Simulation summary

With r2SCAN on HSE06 geometries, we obtain for Si on Hf's site next to W on Hf's site in monoclinic HfO2 (P21/c) (charge +1, spin 1/2, about C1 symmetry, nucleus: Hf with 7 O at 2.07 to 2.24 Å, 3.47 Å from the atom with the most spin) (remark: hardly checked against measurements for such a metal; the isotropic part lacks core polarization) a ¹⁷⁷Hf isotropic hyperfine parameter a_iso of 8.54 MHz and a dipolar ¹⁷⁷Hf hyperfine coupling constant T (A∥ = a_iso + 2T) of 0.51 MHz.